Task: estimate the r2SCAN+rVV10 result for Zn3O2(CO3) (Pmn21).
Answer: computed bandgap energy 2.33 eV

Task: estimate the r²SCAN result for ZrBe12 (I4/mmm).
Answer: computed bandgap energy 0.00 eV

Task: estimate the r2SCAN+rVV10 result for Bi2IrO5 (C2/c).
Answer: computed bandgap energy 0.14 eV

Q: What does r²SCAN give for Mn6Ru2C (I4/mmm)?
A: The computed bandgap energy is 0.00 eV.

Task: estimate the r²SCAN result for TaCrC (P4/nmm) (no spin).
Answer: computed bandgap energy 0.00 eV

Q: What does HSE06 give for ordered Rb0.75Li0.25O2 (I4/mmm)?
A: The computed bandgap energy is 0.30 eV.

Q: What does r2SCAN+rVV10 give for YCrNbO7 (P-1)?
A: The computed bandgap energy is 2.97 eV.

Q: What does HSE06 give for Ba2Co3O6(O2) (I-42m)?
A: The computed bandgap energy is 2.30 eV.

Task: estimate the r²SCAN result for Bi2Mn2O7 (Fd-3m).
Answer: computed bandgap energy 1.12 eV

Task: estimate the HSE06 result for PbInTeI (Pmm2).
Answer: computed bandgap energy 0.00 eV

Task: estimate the HSE06 result for BeAl2GeO6 (Pnma) (no spin).
Answer: computed bandgap energy 6.24 eV

Q: What does r²SCAN give for Ba6Bi2O11 (Cm) (no spin)?
A: The computed bandgap energy is 2.01 eV.

Task: estimate the HSE06 result for Cs4Pb8Sn (I4mm).
Answer: computed bandgap energy 1.12 eV

As measured, TlGaTe2 (I4/mcm) has a band gap of 1.2 eV (indirect).
Q: What does r2SCAN+rVV10 give for TlGaTe2 (P2_1/c) (no spin)?
A: The computed bandgap energy is 0.98 eV.

In the lab, Sc2O3 (cubic, Ia-3) shows a band gap of 6.0 eV.
Task: estimate the r²SCAN result for Sc2O3 (Pc) (no spin).
Answer: computed bandgap energy 4.30 eV

Task: estimate the r2SCANh result for α-MgH2 (P42/mnm).
Answer: computed bandgap energy 5.03 eV

Task: estimate the HSE06 result for Rb3Fe2GaO6 (P2_1).
Answer: computed bandgap energy 4.39 eV

Task: estimate the HSE06 result for Sr2BeSi2O7 (P-42_1m).
Answer: computed bandgap energy 6.80 eV

Q: What does r²SCAN give for Lu3FeCo2C3 (P4_2/mmc)?
A: The computed bandgap energy is 0.00 eV.

Q: What does HSE06 give for CuZr2N3 (R3m)?
A: The computed bandgap energy is 2.33 eV.

Task: estimate the r²SCAN result for Cu3GaO6 (P2/m).
Answer: computed bandgap energy 0.00 eV

Task: estimate the HSE06 result for TlPb2BiO4 (Cmm2).
Answer: computed bandgap energy 1.85 eV

Q: What does r²SCAN give for NaTlMgTiNbTe5 (Pm)?
A: The computed bandgap energy is 0.00 eV.

Task: estimate the r²SCAN result for K4MoO4 (P-42_1c).
Answer: computed bandgap energy 1.82 eV